First-principles data

At the DD-PBE0 level, fluorine substituting for oxygen in amorphous InGaZnO4 with a low density of 4.75 g/cm³ (at an O position whose bonds measured 1.83 and 1.85 Å to Ga and 1.90 Å to Zn before the defect was introduced) (remark: a learned potential made the glass; not checked against measurements; one site in one model) shows a (−1/+1) transition level below the conduction band of 0.19 eV.

At the r2SCAN level, N_O in amorphous In-Ga-Zn-O (In:Ga:Zn = 2:1:2) (O site, first shell in the undefected cell: 2 Zn at 2.03, 2.08 Å + 2 In at 2.11, 2.25 Å) (remark: a learned potential made the glass; not checked against measurements, and a related check on crystals missed; a single hole may be bound too weakly; one site in one model; in a larger cell the conduction band may take its electrons) shows a (0/+1) donor level below the conduction band of 0.50 eV and a (0/+1) donor level above the valence band of 0.76 eV.